Computed values

When a neutral Co-on-Ta antisite in CoTa2O6 (space group P42/mnm) (36-atom cell) is calculated with DFT-PBEsol, the calculated gap between filled and empty levels is 0.000 eV.
When carbon substituting for arsenic in GaAlAsSb (space group Pmm2, orthorhombic) (1 in every 8 substituted) is calculated with DFT-PBE, the calculated gap between filled and empty levels is 0.000 eV.
When As substituting for P in CdSnPSb (space group R3m) (1 in 7) is calculated with DFT-PBE, the calculated gap between filled and empty levels is 0.000 eV.
We ran PBE+D3 on ordered Zn0.25Cd0.75O (space group P-43m, cubic) and found that its calculated gap between filled and empty levels is 0.000 eV.
When silicon substituting for nitrogen (site 1 of 3) in Al2NP (space group P3m1, trigonal) (1 in every 9 substituted) is calculated with DFT-PBE, the calculated gap between filled and empty levels is 0.000 eV.
When ordered Ge4.5Si12.5P (space group Cm, monoclinic) (dopants far apart) is calculated with DFT-PBEsol, the calculated gap between filled and empty levels is 0.000 eV.
We ran DFT-HSE06 on yttrium substituting for hafnium in HfSiC2 (space group R3m, rhombohedral) (ε_biaxial = +2.25%, strain plane (0001) in the ordered-cell basis, doping level 1/7) and found that its calculated gap between filled and empty levels is 1.085 eV and its largest spin moment on one atom is 0.383 μB.
When a neutral selenium vacancy (site 2 of 3) in Mg3Zn3Se5O (space group R3, rhombohedral) (calculated in a cell of 24 atoms) is calculated with PBE+D3, the calculated gap between filled and empty levels is 1.839 eV.
When antimony substituting for tellurium in Ga4TeSeS2 (space group P3m1, trigonal) (1 in every 4 substituted) is calculated with DFT (LDA) (remark: doubtful: the moment doesn't fit the electron count, so bands are partly filled on this k-mesh), the calculated gap between filled and empty levels is 0.000 eV.
We ran DFT-PBE on a neutral palladium vacancy in Ag2PdO2 (space group Immm, orthorhombic) (calculated in a cell of 35 atoms) and found that its calculated gap between filled and empty levels is 0.000 eV.
We ran DFT-HSE06 on a neutral Ge vacancy (next to 6 S) in Ge4S7Se (space group R3m) (24-atom cell) and found that its calculated gap between filled and empty levels is 0.000 eV.
When phosphorus substituting for selenium (site 4 of 5) in W3MoS3Se5 (space group P3m1, trigonal) (1 in every 15 substituted) is calculated with DFT-PBE, the calculated gap between filled and empty levels is 0.000 eV.
When a neutral P vacancy in wurtzite AlP (space group P63mc) (36-atom cell) is calculated with DFT (LDA), the calculated gap between filled and empty levels is 0.000 eV.
We ran DFT (LDA) on B20 CoGe (space group P213) and found that its calculated gap between filled and empty levels is 0.000 eV.
We ran DFT-PBE on CaCd5O6 (space group C2/m, monoclinic) and found that its calculated gap between filled and empty levels is 0.108 eV.
When carbon substituting for nitrogen (next to 1 In, 4 Sc and 1 Y) in Y2Sc2InN5 (space group I4/mmm, tetragonal) (20% C doping) is calculated with DFT-HSE06 (remark: doubtful: the moment doesn't fit the electron count, so bands are partly filled on this k-mesh), the calculated gap between filled and empty levels is 0.000 eV, the net spin moment of the cell is 0.750 μB and the largest spin moment on one atom is 0.198 μB.